Calculations on the gas-phase dissociation MoCl5(SMe)⁻ → MoCl4(SMe) + Cl⁻ with ωB97M-V//ωB97X-D3(BJ) (remark: not checked against measurements) yield a reaction energy for dissociation at 0 K of 2.02 eV. With ωB97M-V//ωB97X-D3(BJ), we obtain for the gas-phase unimolecular decomposition of the FeCl2(CO)2 cation to FeCl(CO)2 + Cl⁺ (remark: not checked against measurements; a ground state's spin is unsure) a reaction energy for dissociation at 0 K of 7.30 eV. With ωB97M-V//ωB97X-D3(BJ), we obtain for the gas-phase dissociation InMe(OMe)2⁻ → InMe(OMe) + OCH3⁻ (remark: not checked against measurements) a reaction energy for dissociation at 0 K of 2.55 eV. Calculations on the gas-phase dissociation MoO(Me-amd)2⁻ → Mo(Me-amd)2 + O⁻ (Me-amd: N,N'-dimethylacetamidinato) with ωB97M-V//ωB97X-D3(BJ) (remark: not checked against measurements; the ion is at best metastable; a dipole-bound anion wouldn't show in this basis) yield a reaction energy for dissociation at 0 K of 4.82 eV. With ωB97M-V//ωB97X-D3(BJ), we obtain for the breakup of the free negative ion TeF5⁻ into TeF4⁻ and F fragments (remark: not checked against measurements) a reaction energy for dissociation at 0 K of 4.87 eV. With ωB97M-V//ωB97X-D3(BJ), we obtain for the gas-phase dissociation SnH2(OMe)⁺ → SnH(OMe) + H⁺ (remark: not checked against measurements) a reaction energy for dissociation at 0 K of 7.64 eV. With ωB97M-V//ωB97X-D3(BJ), we obtain for the gas-phase dissociation MoCp2(NH2)⁻ → MoCp(NH2) + Cp⁻ (remark: not checked against measurements) a reaction energy for dissociation at 0 K of 2.27 eV. Calculations on the gas-phase reaction CF3OO⁻ → CF3 + O2⁻ (parent molecule: trifluoromethylperoxyl radical) with ωB97M-V//ωB97X-D3(BJ) (remark: not checked against measurements) yield a reaction energy for dissociation at 0 K of 3.74 eV. Calculations on the gas-phase dissociation SnMe(vinyl)⁺ → Sn(vinyl)⁺ + CH3 with ωB97M-V//ωB97X-D3(BJ) (remark: not checked against measurements) yield a reaction energy for dissociation at 0 K of 1.39 eV. With ωB97M-V//ωB97X-D3(BJ), we obtain for the gas-phase dissociation TeCl(OMe)⁻ → TeCl + OCH3⁻ (remark: not checked against measurements) a reaction energy for dissociation at 0 K of 2.63 eV. With ωB97M-V//ωB97X-D3(BJ), we obtain for the gas-phase dissociation MoO(OMe)⁺ → Mo(OMe) + O⁺ (remark: not checked against measurements) a reaction energy for dissociation at 0 K of 12.78 eV. With ωB97M-V//ωB97X-D3(BJ), we obtain for the gas-phase reaction VBr⁻ → V⁻ + Br (remark: not checked against measurements; includes a large, rough spin-orbit shift; a ground state's spin is unsure) a reaction energy for dissociation at 0 K of 4.36 eV. Calculations on the breakup of the free negative ion TiCl3Br⁻ into TiCl2Br⁻ and Cl fragments with ωB97M-V//ωB97X-D3(BJ) (remark: not checked against measurements; unsure, as CCSD(T) disagrees) yield a reaction energy for dissociation at 0 K of 4.49 eV. Calculations on the gas-phase dissociation NHCl⁺ → NH + Cl⁺ with ωB97M-V//ωB97X-D3(BJ) (remark: not checked against measurements; a ground state's spin is unsure) yield a reaction energy for dissociation at 0 K of 5.23 eV. Calculations on the breakup of the free PtS⁺ molecular ion into atomic platinum and S⁺ with ωB97M-V//ωB97X-D3(BJ) (remark: not checked against measurements; includes a large, rough spin-orbit shift; a ground state's spin is unsure) yield a reaction energy for dissociation at 0 K of 5.05 eV. With ωB97M-V//ωB97X-D3(BJ), we obtain for the gas-phase dissociation tBu-dad⁺ → (CH3)3CNCHCHNC(CH2)(CH3)2 + H⁺ (parent molecule: 1,4-di-tert-butyl-1,4-diazabutadiene) (remark: not checked against measurements; the ion is at best metastable) a reaction energy for dissociation at 0 K of 9.45 eV. Calculations on the breakup of the free negative ion BClI2⁻ into BClI⁻ and I fragments with ωB97M-V//ωB97X-D3(BJ) (remark: not checked against measurements) yield a reaction energy for dissociation at 0 K of 2.61 eV. With ωB97M-V//ωB97X-D3(BJ), we obtain for the gas-phase dissociation GaMe2(OAc)⁺ → GaMe2 + OAc⁺ (rearranged) (remark: not checked against measurements) a reaction energy for dissociation at 0 K of 3.70 eV. With ωB97M-V//ωB97X-D3(BJ), we obtain for the breakup of the free negative ion PF4⁻ into PF3⁻ and F fragments (remark: not checked against measurements) a reaction energy for dissociation at 0 K of 5.79 eV. With ωB97M-V//ωB97X-D3(BJ), we obtain for the gas-phase dissociation Ir(dmae)⁺ → Ir⁺ + dmae (dmae: 2-dimethylaminoethoxo) (remark: not checked against measurements; a ground state's spin is unsure) a reaction energy for dissociation at 0 K of 6.13 eV. With ωB97M-V//ωB97X-D3(BJ), we obtain for the gas-phase unimolecular decomposition of the MoH(CO)5 cation to Mo(CO)5 + H⁺ (remark: not checked against measurements) a reaction energy for dissociation at 0 K of 8.02 eV. With ωB97M-V//ωB97X-D3(BJ), we obtain for the gas-phase dissociation MoF4(OH)⁺ → MoF4⁺ + OH (remark: not checked against measurements; a structure keeps a stray imaginary mode) a reaction energy for dissociation at 0 K of 3.17 eV. With ωB97M-V//ωB97X-D3(BJ), we obtain for the gas-phase dissociation SiMe2Br⁺ → SiMe2⁺ + Br (remark: not checked against measurements) a reaction energy for dissociation at 0 K of 4.11 eV. With ωB97M-V//ωB97X-D3(BJ), we obtain for the gas-phase dissociation ReO3Me⁻ → ReO2Me + O⁻ (remark: not checked against measurements) a reaction energy for dissociation at 0 K of 6.34 eV. Calculations on CN elimination from gaseous CF3CN⁺ yielding CF3⁺ (parent molecule: trifluoroacetonitrile) with ωB97M-V//ωB97X-D3(BJ) (remark: not checked against measurements) yield a reaction energy for dissociation at 0 K of 0.47 eV. Calculations on gas-phase elimination of an atomic iodine anion from CClI2⁻ to leave CClI with ωB97M-V//ωB97X-D3(BJ) (remark: not checked against measurements) yield a reaction energy for dissociation at 0 K of 1.06 eV. Calculations on the gas-phase dissociation GaH(NMe2)2⁺ → GaH(NMe2) + NMe2⁺ with ωB97M-V//ωB97X-D3(BJ) (remark: not checked against measurements; a ground state's spin is unsure; the ion is taken intact, though it has a lower isomer) yield a reaction energy for dissociation at 0 K of 4.54 eV. Calculations on the gas-phase formation of F⁻ and SnF3(PH3) from the loosely held adduct SnF4(PH3)⁻ with ωB97M-V//ωB97X-D3(BJ) (remark: not checked against measurements) yield a reaction energy for dissociation at 0 K of 3.45 eV. Calculations on loss of OH⁺ from gaseous IrCl2(OH)⁺ to leave neutral IrCl2 with ωB97M-V//ωB97X-D3(BJ) (remark: not checked against measurements) yield a reaction energy for dissociation at 0 K of 6.21 eV. Calculations on the gas-phase formation of H⁻ and CHBrI from the loosely held adduct CH2BrI⁻ with ωB97M-V//ωB97X-D3(BJ) (remark: not checked against measurements) yield a reaction energy for dissociation at 0 K of 4.48 eV. With ωB97M-V//ωB97X-D3(BJ), we obtain for the gas-phase dissociation Sn(O)Me2⁻ → Sn(O)Me + CH3⁻ (remark: not checked against measurements) a reaction energy for dissociation at 0 K of 3.49 eV. Calculations on the gas-phase dissociation Te(OH)(OEt)⁺ → Te(OH) + OEt⁺ (rearranged) with ωB97M-V//ωB97X-D3(BJ) (remark: not checked against measurements) yield a reaction energy for dissociation at 0 K of 0.54 eV.